DFT results

wurtzite AlN doped with Hf (6.25% of cation sites), charge-compensated by cation vacancies (2.08% of cation sites), (0001) film at -3% biaxial strain, one quasi-random Al44Hf3N48 cell
functional: LDA
remark: not checked against measurements
unit-cell edge length a: 3.029 angstrom
c: 5.063 angstrom

clean (0001) surface of ruthenium, O atom (bonded to Ru) of intact adsorbed RuO4, coverage 0.99 per nm²
functional: r2SCAN on r2SCAN+rVV10 geometries
remark: partly dissociated, with a bond stretched by over 18%; at best metastable, as a reacted form is lower
ground-state QTAIM charge of O: -0.57 e
Bader charge on O in the core-hole state, including the charge of the hole: -0.50 e
Bader electrons gained by the adsorbate upon core-hole creation (overestimates the charge transfer): 1.00

the gas-phase dissociation B(SiMe3)Cl2 → B(SiMe3)Cl + Cl
functional: PBE0-D3(BJ)//ωB97X-D3(BJ)
remark: not checked against measurements
0 K bond dissociation energy: 5.05 eV

PF2/Co(0001) adsorption system
functional: rev-vdW-DF2
net adsorbate charge (Bader partitioning of the electron density): -0.20 e
adsorption-induced work function shift Δφ for a surface area of 0.85 nm² per adsorbate: 0.28 eV
highest unscaled harmonic adsorbate frequency ω_max: 782 1/cm

first transition state in the aqueous cleavage of the Si-O bond of SiH2(OSiH3)-OSiH3 (a cluster model of hydrogen silsesquioxane) by water, 3 further explicit waters, in pure water, associative path; at this point: Si-O forms
functional: B3LYP-D4/C-PCM
remark: the vibrations don't confirm a saddle
Si-O bond distance (bond to the leaving group): 1.657 angstrom
imag. freq. (abs. value): 26 1/cm
incipient Si–O bond length: 2.232 angstrom
attack angle relative to the bond to the leaving group: 84 °

IrAl(110), Al/Ir-terminated: cyclo[C(CCH)CHCHCHCH]* → cyclo[C(CCH)CCHCHCH]* + H*
functional: optB88-vdW//rev-vdW-DF2
remark: the same calculation in rev-vdW-DF2 missed its lab check
activation barrier relative to the adsorbed reactant: 0.62 eV

clean (110) surface of molybdenum, C atom (in C5H15N2Si; bonded to 3 H and N; C-N 1.47 Å; one of 2 alike) of reacted SiMe2(NMe2)2 (split into C5H15N2Si (on Mo) and CH3 (on Mo)), coverage 0.89 per nm²
functional: r2SCAN on r2SCAN+rVV10 geometries
remark: other products may be lower
ground-state QTAIM charge of C: 0.32 e
Bader charge on C in the core-hole state, including the charge of the hole: -0.80 e
Bader electrons gained by the adsorbate upon core-hole creation (overestimates the charge transfer): 0.54
highest minus lowest initial-state C 1s core-level shift (CLS) among like atoms: 0.08 eV

amorphous InGaZnO4 (cooled at 3 K/ps), O atom (of a hydroxyl; neighbours Ga at 1.95 Å (which has 5 O), In at 2.14 Å (6 O); H at 0.982 Å; 0.98 Å from the defect) at interstitial H (charge +1; as a hydroxyl; nearest metals Ga at 2.3 Å, Ga at 2.7 Å, In at 2.8 Å, Zn at 2.9 Å and In at 3.0 Å)
functional: r2SCAN
remark: not checked against measurements; a learned potential made the glass; includes a lasting rearrangement of the glass; without the cell's charged background, about 0.2 eV higher per unit of positive charge; with the core hole its sign may differ
initial-state O 1s core-level binding energy shift relative to the O average in the defect-free film: 0.22 eV
O 1s binding energy shift in the initial-state approximation, relative to the same atom without the defect: 0.86 eV

Al(N(CH3)2)2(EtCp) adsorbed on Al/Ni-terminated NiAl(110)
functional: optB88-vdW//rev-vdW-DF2
remark: the same calculation in rev-vdW-DF2 missed its lab check
binding energy to the surface (negative if bound): -2.73 eV
formation energy (reference phases: Al(s), CH4(g), NH3(g), H2(g)): 7.26 eV

Hf(NEt2)4 adsorbed on bare TiN(100), coverage 0.56 per nm², intact
functional: r2SCAN+rVV10
Bader net charge on the adsorbed molecule or its fragments: -0.17 e
ΔWF on adsorption: -0.35 eV

oxidation of Ge(SiH3)F2-H (a cluster analogue of SiGe) at its Ge-H bond by ethaneperoxoic acid in aqueous media, 3 further explicit waters, etchant at 1 mol/L, multistep oxidation
functional: LC-ωPBE-D3(BJ)/SMD//B3LYP-D4
remark: this method missed its lab check; in ωB97M-V/SMD it lies below a neighboring minimum, so is no barrier from that side
ΔG_TS1 referenced to the separate reactants (Ge–O bond making and H transfer, T = 25 °C): 30.6 kJ mol⁻¹

bare W(110), methoxo(methyl)bis(methylcyclopentadienyl)hafnium adsorbed on a full inhibitor layer of acetic acid (bound by AcOH → C2H3O2* + ½ H2; 7.4 per nm²), 1.48 nm² cell, gas at 10 Pa
functional: transition-state theory on rev-vdW-DF2//r2SCAN+rVV10
remark: not checked against measurements; its electronic state is in doubt; with estimated vibrations
log₁₀ of the equilibrium fractional surface coverage of the undissociated molecule at 250 °C, reactions excluded: -10.6

the aqueous cleavage of the Ge-Ge bond of Ge(GeH3)3-GeH3 (a cluster model of germanium) by water, 3 further explicit waters, in pure water, direct path with no adduct
functional: ωB97M-V/SMD//B3LYP-D4
remark: this method missed its lab check; in ωB97M-V/SMD it lies below a neighboring minimum, so is no barrier from that side
Gibbs free energy of the second transition state (H transfer) relative to the separated reactants at 25 °C: 164.8 kJ mol⁻¹
ΔG‡ for H transfer via TS3 measured from the separated reactants at 25 °C: 158.5 kJ mol⁻¹

cleavage by aqueous H3PO4 of the Si-O bond of the SiF2-O unit in cyclic SiF2O(SiH2O)2 (a model cluster for strained SiO2), 3 further explicit waters, etchant at 1 mol/L, an alternative to the lowest path found, associative path
functional: ωB97M-V/C-PCM//B3LYP-D4
remark: this method missed its lab check
activation free energy at 25 °C (largest rise from the reactants or any earlier minimum): 55.0 kJ mol⁻¹

tetragonal (P42/nmc) Hf0.5Zr0.5O2 with Al on 6.25% of the cation sites and compensating vacancies on 1.56% of the O sites, clamped to the polar phase's (111) plane at -1% biaxial strain, in its own lowest orientation, one quasi-random Hf15Zr15Al2O63 cell
functional: HSE06 on r2SCAN+rVV10 geometries
remark: the same calculation in r2SCAN+rVV10 missed its lab check; the tetragonal cell is distorted, and is tetragonal only on average
ΔE relative to the polar Pca2_1 film: 3.1 meV per formula unit

Al solute at the Σ3 (112)[1-10] STGB in fcc Ir, one solute atom per 0.72 nm²
functional: r2SCAN
remark: only its sign was checked against measurements
Rice-Wang embrittlement energy per solute atom, signed negative for embrittlers and positive for cohesion enhancers, solute not redistributed after cleavage: -0.43 eV
ΔW_sep (solute at its as-cleaved surface site): -0.10 J m-2

hydroxylated anatase TiO2(001), with 4.7 terminal OH per nm², Ti atom (in C6H15O3Ti; bonded to 3 O, and to 2 O of the surface) of the adsorbed product of the step O-Ti(OiPr)3* + H2O → O-Ti(OH)(OiPr)2* + iPrOH (earlier: Ti(OiPr)4 binds at O-H and loses OiPr as iPrOH), coverage 0.78 per nm²
functional: HSE06 ΔSCF on r2SCAN+rVV10 geometries
remark: its lab check passed, but had no case like this; the real surface's full reconstruction is left out; the product may have lower forms; less sure for a transition metal in a compound
XPS chemical shift of Ti 2p3/2 from the substrate component: -0.61 eV

B4 ZnO, complex of a vacant zinc site and the hydrogen interstitial (Va_Zn–H_i), charge +1, spin 1, about Cs symmetry, nucleus: Zn with 4 O at 1.94 to 2.02 Å, 2.02 Å from the atom with the most spin, mean of 2 alike
functional: PBEsol on HSE06 geometries
eQV_zz/h (⁶⁷Zn): 9.10 MHz
integrated spin magnetization in the atom's Voronoi volume: 0.019 electrons

gaseous [V(OiPr)4]2
functional: ωB97M-V//PBE0-D3(BJ)
remark: a ground state's spin is unsure
E(BS singlet) − E(triplet): 0.3 kJ mol⁻¹

MeCpH adsorbed on Pt(111), MeCpH: 1-methylcyclopentadiene
functional: detailed balance with unit sticking on rev-vdW-DF2
remark: this method missed its lab check on binding energies
log10 of the desorption rate constant in s⁻¹ at 200 °C: -5.9
log10 of the desorption rate constant in s⁻¹ at 300 °C: -1.6
log10 of the desorption rate constant in s⁻¹ at 400 °C: 1.4

β-Si3N4(0001) surface with 6.0 NH2 and 6.0 NH groups per nm², C atom (bonded to H and 2 C; one of 3 alike) of intact adsorbed MgCp2, coverage 0.67 per nm²
functional: r2SCAN+rVV10
remark: partly dissociated, with a bond stretched by over 18%
bond length d(C-H): 1.08 angstrom
bonded C–C distance: 1.41 angstrom
height z (z = 0 at the top heavy atom of the adsorbate-free surface): 2.5 angstrom

interstitial H near the interface of amorphous HfO2 on amorphous InGaZn4O7, 3.4 Å into the amorphous InGaZn4O7 from interface 1, bonded to 1 O at charge +1, bonded to 2 Zn at charge -1, Fermi level at the VBM of amorphous InGaZn4O7, against H2 molecules
functional: HSE06
remark: one site in one model; not checked against measurements
defect formation energy in charge state +1: -2.98 eV
defect formation energy in charge state -1: 3.83 eV

gas-phase reaction MoO2F2 + H2 → MoO2HF + HF
functional: transition-state theory on ωB97M(2)//PBE0-D3(BJ)
remark: not checked against measurements
log10 of the rate per molecule in s⁻¹ at a co-reactant partial pressure of 100 Pa and 200 °C: -13.5
log10 of the rate per molecule in s⁻¹ at a co-reactant partial pressure of 100 Pa and 300 °C: -10.4
log10 of the rate per molecule in s⁻¹ at a co-reactant partial pressure of 100 Pa and 400 °C: -8.3

amorphous oxide with a metal composition of In:Ga:Zn = 1:3:2, O atom (bonded to 1 In, 1 Ga and 2 Zn at 1.93 to 2.32 Å), defect-free, quenched sample 1
functional: r2SCAN with semicore states
remark: such values missed their lab check; a learned potential made the glass
NQCC C_Q for ¹⁷O: -4.35 MHz

Si (space group Fd-3m), ordered substitutional alloy with C occupying 1/32 of the Si sites, neutral Si31C cell of symmetry I-43m
functional: r2SCAN
average lattice parameter a referred to the host unit cell: 5.369 angstrom
solute-induced change in volume ΔV per atom of carbon, referenced to the pure matrix: -24.8 Å³

C2H2 adsorbed on Si-terminated NiSi2(111)
functional: optB88-vdW//rev-vdW-DF2
remark: the same calculation in rev-vdW-DF2 missed its lab check
binding energy to the surface (negative if bound): -1.86 eV
E_f (vs. CH4(g), H2(g)): 2.57 eV

silicon oxycarbide (amorphous, 9 at% C, 0 at% H, model formula Si42C10O64), reaction Si-C + H2 → Si-H + H-C of one molecule with one Si-C bond, at one 1.89 Å bond picked as typical, with the attacked Si bonded to 3 O and 1 C, and the leaving C to 4 Si at angles of 107°, 114° and 117° to the bond
functional: r2SCAN+rVV10
remark: this method missed its lab check on reaction energies; the glass is a bond-switching model
ΔG_rxn (25 °C, each gas at 1 bar): 2.15 eV
ΔG_rxn (400 °C, each gas at 1 bar): 2.67 eV
ΔG_rxn (900 °C, each gas at 1 bar): 3.37 eV

monoclinic HfO2, complex of a carbon dopant on an oxygen site and a magnesium dopant on a hafnium site (C_O–Mg_Hf), charge +2, on the O site with 3 Hf at 2.04 to 2.14 Å, atom: C with 2 O at 1.31 to 1.34 Å, 1 Mg at 2.34 Å and 2 Hf at 2.41 to 2.61 Å, part of the defect
functional: r2SCAN
C Bader charge q (ground state): 1.05 e

acid hydrolysis of the Si–Cl bond in SiH2(SiH3)–Cl (a cluster model of halogen-etched silicon) by H3O⁺ in aqueous solution, 3 further explicit waters, etchant at 1 mol/L, associative path
functional: LC-ωPBE-D3(BJ)/SMD//B3LYP-D4
remark: this method missed its lab check; probably too high, as the hydronium must stay beside the bond
activation free energy at 25 °C (largest rise from the reactants or any earlier minimum): 68.7 kJ mol⁻¹
log10 of the per-bond transition state theory rate in s⁻¹ at 25 °C in 1 M etchant: 0.8

(111) face of bare copper, ordered monolayer of the thiol C6H5F9S (R-SH → RS* + ½ H2, R = 1H,1H,2H,2H-perfluorohexyl), 3.64 molecules per nm², 2 per cell
functional: BEEF-vdW on rev-vdW-DF2 geometries
remark: not checked against measurements; without the metal adatoms that real thiolates bind
ΔE_rxn per molecule (vs uncoated surface + gas, negative if favourable): -1.27 eV

Pca2₁ Hf0.5Zr0.5O2 with 12.5% Fe on cation sites, compensated by vacancies on 3.12% of O sites, stress-free, one quasi-random Hf14Zr14Fe4O62 cell, uniform polarization reversal with the polar and spacer layers swapping roles
functional: LDA
remark: the same calculation in r2SCAN+rVV10 missed its lab check; an electronic state is unsure; real films switch at far lower fields
ideal coercive field from the steepest point of the switching energy profile, forward: 10.5 MV/cm
intrinsic Ec from the steepest slope of the path (backward): 8.0 MV/cm

the gas-phase dissociation Mg(thd)⁻ → Mg + thd⁻, thd: 2,2,6,6-tetramethyl-3,5-heptanedionato
functional: ωB97M-V//ωB97X-D3(BJ)
remark: not checked against measurements
energy change on dissociation at 0 K: 1.09 eV